Within r2SCAN, ZnMn2Te4 (Fd-3m, No. 227) is found to have a volume of 27.4 Å³/atom.
Within r2SCAN, Cu2ZnSnTe2Se2 (C2, No. 5) is found to have a volume of 25.8 Å³/atom.
Ti5H (Cmmm) was studied in r2SCAN, where its volume equals 14.8 Å³/atom.
FeCo6Ga5 (Cmmm, No. 65) was studied in r2SCAN, where its volume equals 11.6 Å³/atom.
Within r2SCAN, Ba3Au4Sn4 (Immm, No. 71) is found to have a volume of 29.3 Å³/atom.
Within r2SCAN, SrAg12 (I4/mmm, No. 139) is found to have a volume of 19.4 Å³/atom.
Within r2SCAN, LaReN3 (R-3c, No. 167) is found to have a volume of 12.2 Å³/atom.
Within r2SCAN, cubic CdO2 (Pa-3, No. 205) is found to have a volume of 12.5 Å³/atom.